{"compound": "diamond (C)", "system": "In-vacancy complex (InC–VC), ground-state configuration along the migration path", "method": "DFT-r2SCAN", "remark": "depends on the cell's size; this method missed its lab check", "lowest principal value of the elastic dipole (positive if it expands the crystal) (charge -2, Fermi level at the valence band top) [eV]": 5.8, "middle principal value of the elastic dipole (positive if it expands the crystal) (charge -2, Fermi level at the valence band top) [eV]": 41.0, "highest principal value of the elastic dipole (positive if it expands the crystal) (charge -2, Fermi level at the valence band top) [eV]": 48.0}
{"compound": "diamond-cubic Ge", "space_group": "Fd-3m", "system": "N-vacancy complex (NGe–VGe), charge-state-specific ground-state geometry", "method": "DFT-HSE06", "remark": "the spin is unsure", "lowest principal value of the elastic dipole (positive if it expands the crystal) (charge -1, Fermi level at the valence band top) [eV]": -21.9, "middle principal value of the elastic dipole (positive if it expands the crystal) (charge -1, Fermi level at the valence band top) [eV]": -21.9, "highest principal value of the elastic dipole (positive if it expands the crystal) (charge -1, Fermi level at the valence band top) [eV]": -1.8}
{"compound": "w-AlN", "system": "S–Ti defect pair (SN–TiAl), charge-state-specific ground-state geometry", "method": "DFT-r2SCAN", "remark": "the pair may not be bound; not checked against measurements", "lowest principal value of the elastic dipole (positive if it expands the crystal) (charge +2, Fermi level at the valence band top) [eV]": 16.6, "middle principal value of the elastic dipole (positive if it expands the crystal) (charge +2, Fermi level at the valence band top) [eV]": 16.6, "highest principal value of the elastic dipole (positive if it expands the crystal) (charge +2, Fermi level at the valence band top) [eV]": 25.0}
{"compound": "sapphire (Al2O3)", "system": "Ca–Ge defect pair (CaAl–GeAl), charge-state-specific ground-state geometry", "method": "DFT-HSE06", "remark": "not checked against measurements", "lowest principal value of the elastic dipole (positive if it expands the crystal) (charge 0) [eV]": 15.3, "middle principal value of the elastic dipole (positive if it expands the crystal) (charge 0) [eV]": 24.0, "highest principal value of the elastic dipole (positive if it expands the crystal) (charge 0) [eV]": 24.0}